OH-terminated Cu₂O(100) (5.6 bridging groups per nm², a model for native Cu oxide) relative to methyl-terminated amorphous SiO₂ (2.8 Si-CH₃ and 1.4 OH per nm², a model for SiOCH), initial uptake of bis(ethylcyclopentadienyl)ruthenium after the inhibitor aniline (100 Pa; a layer with a one-molecule gap in each cell wherever it stays), precursor partial pressure 10 Pa / transition-state theory on rev-vdW-DF2//r²SCAN+rVV10 (no better than guessing on published processes) (remark: this method missed its lab check on sticking probabilities; first steps on ideal surfaces, not a film's selectivity; one patch of a glass that a learned potential made; the slab may have a lower form; this approach missed its lab check on selectivity; uptake on SiOCH is rough; uptake on oxidised Cu is rough) / log₁₀ of the uptake-rate ratio of oxidized Cu to SiOCH at 250 °C: 1.8 / log₁₀ of the uptake-rate ratio of oxidized Cu to SiOCH at 350 °C: 1.4